Relaxed structures from a DFT study of the reaction HCHO* → CH2* + O* on Mo(110) precovered with 1.7 PhEt per nm²

They can include metastable forms and reference structures, such as a clean host or a free molecule. Learned potentials proposed many of the starting structures, and made any amorphous part.

A slab (C24H30Mo100), relaxed in rev-vdW-DF2 with the first 50 atoms held:
154
Lattice="13.6343 0 0 -4.5448 12.8545 0 0 0 25" pbc="T T F"
Mo 0 0 6
Mo 2.727 0 6
Mo 5.454 0 6
Mo 8.181 0 6
Mo 10.907 0 6
Mo -0.909 2.571 6
Mo 1.818 2.571 6
Mo 4.545 2.571 6
Mo 7.272 2.571 6
Mo 9.998 2.571 6
Mo -1.818 5.142 6
Mo 0.909 5.142 6
Mo 3.636 5.142 6
Mo 6.363 5.142 6
Mo 9.089 5.142 6
Mo -2.727 7.713 6
Mo 0 7.713 6
Mo 2.727 7.713 6
Mo 5.454 7.713 6
Mo 8.181 7.713 6
Mo -3.636 10.284 6
Mo -0.909 10.284 6
Mo 1.818 10.284 6
Mo 4.545 10.284 6
Mo 7.272 10.284 6
Mo 0.909 1.286 8.226
Mo 3.636 1.286 8.226
Mo 6.363 1.286 8.226
Mo 9.089 1.286 8.226
Mo 11.816 1.286 8.226
Mo 0 3.856 8.226
Mo 2.727 3.856 8.226
Mo 5.454 3.856 8.226
Mo 8.181 3.856 8.226
Mo 10.907 3.856 8.226
Mo -0.909 6.427 8.226
Mo 1.818 6.427 8.226
Mo 4.545 6.427 8.226
Mo 7.272 6.427 8.226
Mo 9.999 6.427 8.226
Mo -1.818 8.998 8.226
Mo 0.909 8.998 8.226
Mo 3.636 8.998 8.226
Mo 6.363 8.998 8.226
Mo 9.089 8.998 8.226
Mo -2.727 11.569 8.226
Mo 0 11.569 8.226
Mo 2.727 11.569 8.226
Mo 5.454 11.569 8.226
Mo 8.181 11.569 8.226
Mo 2.726 0.012 10.438
Mo 4.541 2.585 10.44
Mo 9.994 2.582 10.434
Mo 0.893 5.136 10.448
Mo -1.821 5.158 10.449
Mo 2.72 7.719 10.443
Mo 8.174 7.717 10.448
Mo 4.549 10.295 10.447
Mo 9.993 10.285 10.431
Mo 5.441 0.018 10.469
Mo 10.89 0.012 10.466
Mo -0.904 2.568 10.479
Mo 1.829 2.571 10.46
Mo 7.277 2.551 10.461
Mo 6.38 5.127 10.454
Mo 9.103 5.141 10.457
Mo 3.616 5.152 10.47
Mo 0.004 7.698 10.457
Mo 5.442 7.717 10.462
Mo 10.9 7.717 10.465
Mo -0.905 10.282 10.476
Mo 1.837 10.284 10.453
Mo 7.265 10.293 10.458
Mo -4.532 12.841 10.453
Mo 3.619 12.849 10.457
Mo 6.34 1.317 12.596
Mo 11.819 1.258 12.585
Mo -0.009 3.881 12.567
Mo 2.707 3.868 12.585
Mo 5.422 3.873 12.57
Mo -0.925 6.437 12.588
Mo 4.598 6.4 12.604
Mo 9.965 6.438 12.587
Mo 7.254 6.468 12.6
Mo -1.855 8.993 12.575
Mo 6.375 8.989 12.582
Mo 9.08 9.005 12.582
Mo 5.454 11.547 12.601
Mo 0.016 11.551 12.58
Mo 2.708 11.586 12.572
Mo 8.167 11.575 12.577
Mo 3.61 1.287 12.694
Mo 9.089 1.286 12.705
Mo 8.141 3.883 12.733
Mo 10.876 3.877 12.684
Mo 1.821 6.448 12.696
Mo 0.869 9.025 12.748
Mo 3.621 8.995 12.681
Mo -2.738 11.582 12.69
Mo 0.876 1.317 12.751
C 10.582 1.997 14.592
C 3.406 7.231 14.579
C -1.194 12.272 14.594
C 8.141 2.299 14.724
H 4.295 6.604 14.838
C 0.961 7.444 14.821
H -0.31 11.643 14.849
C -3.635 12.508 14.836
C 3.536 0.844 14.878
C 1.038 1.1 14.943
C 9.27 1.377 14.866
H 11.452 1.355 14.863
C 2.37 1.67 14.915
C 10.792 3.426 14.87
C 8.305 3.742 14.913
C 9.649 4.278 14.916
C 2.117 6.574 14.862
C 3.586 8.654 14.87
C 1.086 8.893 14.931
C 2.416 9.474 14.884
H 5.238 11.311 14.861
C -2.49 11.631 14.868
H 7.168 1.899 15.057
H 0.01 7.019 15.174
H -1.863 9.596 15.216
H 2.512 10.513 15.223
H 9.042 12.076 15.164
H 2.476 2.694 15.278
H 11.725 3.758 15.332
H 9.776 5.307 15.27
H 4.513 9.004 15.326
H 4.456 1.189 15.355
H 0.242 1.664 15.436
H 7.511 4.309 15.404
H 0.296 9.444 15.445
H 2.93 4.692 15.451
H 1.161 4.803 15.613
H 10.07 9.912 15.558
C -2.554 10.346 15.661
H 6.553 12.21 15.687
C 2.104 5.361 15.763
C 5.493 11.927 15.76
H 3.515 12.776 15.845
C 9.109 0.269 15.889
H 5.385 11.242 16.616
H 9.245 0.714 16.897
C -2.21 10.547 17.143
C 2.276 5.728 17.244
H -1.192 10.951 17.264
H 3.223 6.263 17.407
H 1.457 6.381 17.583
H -2.909 11.258 17.61
H -2.267 9.596 17.694
H 2.279 4.827 17.876
